Computed values

- ZrSnO4 (Cmmm), neutral Zr vacancy, Zr-rich: r²SCAN formation energy 17.11 eV
- Al₂Mg₃N₄ (C2/c, #15), neutral N vacancy (VN), under nitrogen-rich conditions: r²SCAN formation energy 5.41 eV
- MgAg₂SiTe₄ (I-42m, #121), neutral Si vacancy (VSi), under silicon-rich conditions: r²SCAN formation energy 2.60 eV
- α-GaGeTe, neutral Te vacancy (VTe), under tellurium-rich conditions: r²SCAN+rVV10 formation energy 2.74 eV
- Cu2CdGeTe2Se2 (C2), neutral Se vacancy, Se-rich: r²SCAN+rVV10 formation energy 2.20 eV
- Bi₂CaO₅ (Pbca, #61), neutral Bi vacancy (VBi), under bismuth-rich conditions: r²SCAN formation energy 6.28 eV
- Al₄CoFe₂ (I4/mmm, #139), neutral Co vacancy (VCo), under cobalt-rich conditions: r²SCAN formation energy 0.44 eV
- TaZr₂C₂ (Pmmm, #47), neutral C vacancy (VC), under carbon-rich conditions: r²SCAN formation energy 1.08 eV
- SnHg₂Se₄ (I-4, #82), neutral Se vacancy (VSe), under selenium-rich conditions: r²SCAN+rVV10 formation energy 1.46 eV
- Ru₃WSc₂ (Cmmm, #65), neutral W vacancy (VW), under tungsten-rich conditions: r²SCAN formation energy 2.43 eV
- ZnKAs (P4/nmm, #129), neutral Zn vacancy (VZn), under zinc-rich conditions: r²SCAN formation energy 1.41 eV
- Ti₂ThO₆ (C2/c, #15), neutral Ti vacancy (VTi), under titanium-rich conditions: r²SCAN formation energy 13.45 eV
- ZnSc₂N (P4/nmm, #129), neutral N vacancy (VN), under nitrogen-rich conditions: r²SCAN formation energy 4.46 eV
- monoclinic Cu₂GeS₃ (Cc, #9), neutral Cu vacancy (VCu), under copper-rich conditions: r²SCAN formation energy 0.45 eV
- SnCu₂BaSe₄ (Ama2, #40), neutral Se vacancy (VSe), under selenium-rich conditions: r²SCAN formation energy 1.55 eV
- InGeS₃ (P-31m, #162), neutral S vacancy (VS), under sulfur-rich conditions: HSE06+D3 formation energy 1.75 eV
- LN-type SnZnO₃, neutral Zn vacancy (VZn), under zinc-rich conditions: r²SCAN formation energy 6.44 eV
- Pt₄Co (I4/mmm, #139), neutral Co vacancy (VCo), under cobalt-rich conditions: r²SCAN formation energy 1.62 eV
- Cs2Cd2O3 (P21/c), neutral Cd vacancy, Cd-rich: r²SCAN formation energy 3.56 eV
- Al₂ZnSc (P4/mmm, #123), neutral Sc vacancy (VSc), under scandium-rich conditions: r²SCAN formation energy 2.83 eV
- CsRe(PO4)2 (P-3), neutral O vacancy, O-rich: r²SCAN formation energy 3.96 eV
- Hg₃Rb₂Se₄ (Ibam, #72), neutral Se vacancy (VSe), under selenium-rich conditions: r²SCAN+rVV10 formation energy 1.30 eV
- InIrLi₂ (F-43m, #216), neutral In vacancy (VIn), under indium-rich conditions: GGA-PBEsol formation energy 2.06 eV
- InY₃ (P6₃/mmc, #194), neutral Y vacancy (VY), under yttrium-rich conditions: GGA-PBEsol formation energy 0.97 eV
- IrSrO₃ (Cmcm, #63), neutral O vacancy (VO), under oxygen-rich conditions: r²SCAN formation energy 3.68 eV
- SnPdSe₃ (C2/m, #12), neutral Pd vacancy (VPd), under palladium-rich conditions: r²SCAN+rVV10 formation energy 2.25 eV
- Fe3PtN (Pm-3m), neutral N vacancy, N-rich: r²SCAN formation energy 0.70 eV
- Mo₃S₇Cl₄ (P2₁/c, #14), neutral Mo vacancy (VMo), under molybdenum-rich conditions: r²SCAN+rVV10 formation energy 4.78 eV
- Zn₂MgS₃ (Cmc2₁, #36), neutral Zn vacancy (VZn), under zinc-rich conditions: r²SCAN formation energy 4.73 eV
- Th₄N₃ (I4/mmm, #139), neutral N vacancy (VN), under nitrogen-rich conditions: r²SCAN formation energy 3.69 eV
- Co6C13O12S2 (Cc), neutral O vacancy, O-rich: r²SCAN+rVV10 formation energy 5.87 eV
- Cd₂MgS₃ (Cmc2₁, #36), neutral Cd vacancy (VCd), under cadmium-rich conditions: r²SCAN formation energy 4.67 eV